Computed values

Al3In2Sc3N8 [P3m1] | PET-OMat-S+D3(BJ) (machine-learned potential) | C44 53.49 GPa | Poisson's ratio from the Hill-averaged bulk and shear moduli 0.328
ordered MgZr0.5Ti0.5, (110)-oriented film, about 8 Å thick, with Li for the outermost Mg | HSE06 | near-E_F spin polarization 8.05 % | maximum atom-resolved spin moment 1.158 μB
Ca2TiRh4As3 [P-4m2], neutral Rh interstitial, 30-atom cell, from the pure elements | LDA (remark: doubtful: it includes the strain energy of another functional's geometry) | formation energy 1.10 eV
Cr2TaS6 [P-31m] | SevenNet-l3i5 (machine-learned potential) (remark: doubtful: it includes the strain energy of another functional's geometry) | enthalpy of formation -0.76 eV atom⁻¹
TiTe2 [R-3m] | HSE12s | DOS near E_F (about ±0.4 eV) 0.284 states/eV per atom
InZrSc [P63/mmc], Zn on the In site (ZnIn), 1 in 12 | r2SCAN | substitution energy 0.70 eV
ordered Cd0.75Hg0.25Se [Amm2] | Stillinger-Weber (force field) | incompressibility 53 GPa
ScInCr2O8 [P-3m1] | r2SCAN | strong-absorption onset (α = 10 μm⁻¹) 1.693 eV | R at 589 nm 27.07 % | real part of the complex refractive index at 589 nm 1.942 | imaginary refractive index (589 nm) 1.413 | real part of the complex refractive index at 193 nm 2.298 | imaginary refractive index (193 nm) 1.265
ordered Ba0.25Sr0.75S [P4/mmm], neutral missing Sr atom (VSr) (site 1 of 2), 32-atom cell, from the pure elements | HSE06 (remark: doubtful: it includes the strain energy of another functional's geometry) | formation energy 8.53 eV
Ta3Zr2Ge4 [P21/c], (010) surface plane, 13.9 Å film | r2SCAN+SOC | DOS near E_F (about ±0.2 eV) 0.415 states/eV per atom
ordered Zr0.5Ti0.5Te2 [P2/m], Ge on the Te site (GeTe) (next to 1 Ti and 2 Zr), 1 in 16 | r2SCAN+D3(BJ) | lattice parameter a 6.555 Å | b-axis length 3.858 Å | lattice parameter c 6.710 Å | average distance from the dopant site to its 3 nearest neighbors 2.654 Å | relative change in volume per atom -2.113 %
Al2In2P3As [Fmm2], neutral interstitial In (In_i), 32-atom cell, from the pure elements | r2SCAN+SOC (remark: doubtful: it includes the strain energy of another functional's geometry) | formation energy 4.65 eV
SrTl2O2 [R-3m] | HSE06+D3 | computed VBM–CBM gap 2.42 eV
ScHfN2 [P63/mmc], neutral B interstitial, 32-atom cell, from the pure elements | PBEsol | formation energy 4.04 eV
Ti2ZrN3 [P-3m1], Pb on the Zr site (PbZr), 1 in 8 | mBEEF (remark: doubtful: it includes the strain energy of another functional's geometry) | substitution energy 7.66 eV
In3FeSc3Ge2 [P31m], neutral In on the Sc site (InSc), 27-atom cell, from the pure elements | HSE06 (remark: doubtful: it includes the strain energy of another functional's geometry) | formation energy 2.53 eV